With r²SCAN, we obtain for tetragonal LaRuOsSi$_2$ (lanthanum ruthenium osmium silicide) (I$\bar{4}$m2, tetragonal) an enthalpy of formation of -0.85 eV atom⁻¹.
With r2SCAN+D4, we obtain for HgV2O6 (C2/m) an enthalpy of formation of -2.09 eV atom⁻¹.